Computed values

crystal & symmetry & case & method & remark & result \\
\hline
Hf₂Zn₃ intermetallic & Cmcm & (001) slab, film thickness 8.4 Å & DFT (PBEsol) & - & calculated Eg 0.00 eV \\
YHBrI & - & neutral Y vacancy in a sheet, 36-atom cell & DFT (PBEsol) & doubtful & electron affinity χ 5.41 eV \\
FePt₅ intermetallic & P4/mmm & (110) slab, film thickness 7.7 Å & HSE06 hybrid DFT & - & spin polarization near the Fermi level -6.06 %; max. atomic spin moment ms 3.741 μ_B \\
CoAg intermetallic & P3m1 & (112̄0) slab, film thickness 5.4 Å & HSE12 & - & calculated Eg 0.00 eV \\
cesium lithium bromide Cs₃Li₂Br₅ & Cm & I replacing Br (3-fold site), substitution level 1/15 & WC & doubtful: it includes the strain energy of another functional's geometry & substitutional energy 0.63 eV \\
Ir₅CoAl₄ intermetallic & P4/mmm & (110) slab, film thickness 6.3 Å & r2SCAN meta-GGA & - & surface energy σ 2.23 J/m2 \\
ScZr4Se8 & R-3m & neutral Zr vacancy (site 1 of 2), 26-atom cell & EV93 & - & DOS near EF (about ±0.4 eV) 0.221 states/eV per atom \\
magnesium zirconium niobium nitride Mg₄ZrNb₃N₈ & R3̄m & neutral N monovacancy (next to 3 Mg and 3 Nb), 32-atom supercell, elemental reference states & DFT (PBEsol) & - & defect formation enthalpy ΔHf 2.88 eV \\
rock-salt lead(II) telluride & - & Mo replacing Pb, substitution level 1/16 & r2SCAN meta-GGA & - & lattice parameter along the a axis 6.495 angstrom; mean distance between the dopant and its 6 nearest neighbours 2.995 angstrom; volumetric strain based on volume per atom -1.870 % \\
Pd₅Ag₂CuAuSn₃ & Cm & - & DFT (PBEsol) & - & volume per atom 16.4 Å³/atom \\
calcium magnesium germanide CaMgGe & Pnma & (100) slab, film thickness 14.8 Å & optB86b-vdW & - & electron affinity χ 2.31 eV \\
alpha-TiAu & - & Ca replacing Ti, substitution level 1/16 & DFT (PBEsol) & - & substitutional energy 1.61 eV \\
TaZn₈ intermetallic & I4/mmm & - & r2SCAN+rVV10+SOC & - & DOS near EF (about ±0.2 eV) 0.381 states/eV per atom \\
FeCo4Ni3 & R3m & (11-20) surface, 6.1 Å film & DFT (PBEsol) & - & average nearest-neighbor distance ⟨dNN⟩ 2.358 angstrom; slab thickness between the outermost nuclei 4.945 angstrom; shortest interatomic distance 2.310 angstrom \\
RuRh4 & C2/m & neutral Rh vacancy, 30-atom cell, Rh-rich & MACE-MPA-0 (machine-learned potential) & - & defect formation enthalpy ΔHf 1.98 eV \\
MgHg₃S₃Se & R3m & (112̄0) slab, film thickness 10.4 Å & HSE06 hybrid DFT & - & electron affinity χ 4.47 eV \\
InAlPSb & Cc & (010) slab, film thickness 17.0 Å & DFT (PBEsol) & - & surface energy σ 0.64 J/m2 \\
In2AlTe3 & C2/m & - & r2SCAN+D4 & doubtful: it includes the strain energy of another functional's geometry & formation energy per atom -0.45 eV/atom \\
Ti₄TaFe₅ intermetallic & P4/mmm & (110) slab, film thickness 6.2 Å & r2SCAN meta-GGA & doubtful & vacuum work function 4.59 eV \\
yttrium copper tin sulfide YCuSnS₃ & Ama2 & Mg replacing Cu, substitution level 1/6 & DFT (PBEsol) & - & calculated max. energy gap near EF 1.298 eV; calculated ε(lowest unoccupied) − ε(highest occupied) 0.000 eV \\
Ba₃Au₃Ag₂ intermetallic & Cmcm & (010) slab, film thickness 11.6 Å & r2SCAN meta-GGA & - & calculated Eg 0.00 eV \\
La2Ni2Sn & P4/mbm & neutral Ni vacancy, 30-atom cell & r2SCAN meta-GGA & - & DOS near EF (about ±0.4 eV) 0.701 states/eV per atom \\
cadmium zinc oxide CdZn₃O₄ & Pmn2₁ & Mg replacing Cd, substitution level 1/4 & DFT (PBEsol) & - & substitutional energy -3.27 eV \\
Rb₃O₄F & I4/mmm & (110) slab, film thickness 11.4 Å & r2SCAN meta-GGA & - & DOS near EF (about ±0.2 eV) 1.474 states/eV per atom \\